Simulation summary

Formula	Space group	Case	Method	Remark	Work function [eV]
tetragonal V-Ru-Ni compound V4Ru4Ni5	I4/m, no. 87	(100) face, 9.2 Å thin film	DFT-LDA	-	4.1
tetragonal Mg-Ga-Sn compound Mg4GaSn5	P4/mmm, no. 123	(110) face, 9.4 Å thin film	DFT (PBEsol)	-	4.0
rhombohedral silver technetium bromide (Ag2TcBr6)	R-3, no. 148	isolated sheet, 1-layer	r2SCAN+rVV10	-	6.0
tetragonal Ir-Cu compound Ir4Cu	I4/m, no. 87	(101) face, 12.8 Å thin film	HSEsol	-	4.9
tetragonal Sr-Rh-Ga compound SrRh2Ga2	I4/mmm, no. 139	(100) face, 6.5 Å thin film	DFT (PBEsol)	-	3.8
tetragonal Co-Ag-Cu compound Co2AgCu	I4/mmm, no. 139	(100) face, 3.6 Å thin film	vdW-DF	doubtful	4.1
hexagonal Pd-In compound Pd3In	P6_3/mmc, no. 194	(0001) face, 11.3 Å thin film	HISS	-	4.8
triclinic Ti-Ni compound Ti13Ni2	P-1, no. 2	(010) face, 12.8 Å thin film	r2SCAN+rVV10	-	3.5
rock salt USb	-	(001) face, 12.2 Å thin film	PBEsol+SOC	-	4.1
hexagonal La3CSb	P6_3/mmc, no. 194	(10-10) face, 18.1 Å thin film	DFT (PBEsol)	-	3.1
orthorhombic Hf-Ti-In compound Hf3Ti2In	Cmmm, no. 65	(010) face, 19.8 Å thin film	SOGGA	-	4.0
tetragonal V-Cr compound V5Cr4	I4/mmm, no. 139	(110) face, 12.3 Å thin film	r2SCAN+rVV10	-	5.0
hexagonal strontium ruthenium germanide (SrRuGe3)	P6_3/mmc, no. 194	(10-10) face, 10.6 Å thin film	rev-vdW-DF2	-	3.8
trigonal calcium copper arsenide (CaCu2As2)	P-3m1, no. 164	(11-20) face, 4.0 Å thin film	r2SCAN meta-GGA	-	4.2
trigonal Fe-Co compound FeCo2	P-3m1, no. 164	(10-10) face, 10.2 Å thin film	HSE06 hybrid DFT	-	4.0
CrB-type SrGe	-	(001) face, 18.6 Å thin film	vdW-DF3-opt2	-	3.0
orthorhombic rhodium germanide (Rh5Ge3)	Pbam, no. 55	(100) face, 8.1 Å thin film	HSE06 hybrid DFT	-	4.6
tetragonal Nb-Co compound Nb2Co	I4/mcm, no. 140	(101) face, 7.7 Å thin film	r2SCAN+rVV10	-	4.2
tetragonal LaPdGe2Si	I4mm, no. 107	(100) face, 4.4 Å thin film	HLE17	-	4.8
cubic W-Ru-Al compound WRu2Al	Fm-3m, no. 225	(110) face, 8.6 Å thin film	r2SCAN meta-GGA	-	4.7
orthorhombic Mo-Pt compound MoPt	Pmma, no. 51	(110) face, 4.6 Å thin film	HSEsol	-	4.9
trigonal Sr-Ca-Au-Sn compound SrCaAu2Sn2	P-3m1, no. 164	(11-20) face, 7.2 Å thin film	HSE06 hybrid DFT	-	3.8
Sc6O5	C2/m	(010) surface, 4.7 Å film	DFT (PBEsol)	-	2.9
orthorhombic Y3RhPd2In2Sn	Amm2, no. 38	(010) face, 13.2 Å thin film	DFT (PBEsol)	-	3.6
Sc4O	Cmce	(110) surface, 11.2 Å film	EV93	-	2.6
tetragonal Ni-Au-Zn compound NiAu4Zn3	P4/mmm, no. 123	(110) face, 11.1 Å thin film	SOGGA	-	4.9
cubic nickel copper selenide (Ni4CuSe8)	F-43m, no. 216	(001) face, 9.9 Å thin film	DFT (PBEsol)	-	5.2
rhombohedral vanadium sulfide (V2S3)	R-3c, no. 167	(11-20) face, 5.6 Å thin film	r2SCAN meta-GGA	doubtful: a missing or small moment may come from starting with too little spin, or none	5.2
rhombohedral calcium gold germanide (Ca4Au2Ge)	R-3m, no. 166	(10-11) face, 4.3 Å thin film	HSE06 hybrid DFT	-	2.5
monoclinic Ba-Ca-Zn compound BaCaZn	C2/m, no. 12	(010) face, 8.8 Å thin film	DFT (PBEsol)	-	2.6
rhombohedral Ta-Mo compound Ta3Mo4	R-3m, no. 166	(0001) face, 19.5 Å thin film	r2SCAN+SOC	-	3.9
FeCo7	P-6m2	(11-20) surface, 3.7 Å film	HISS	doubtful	4.0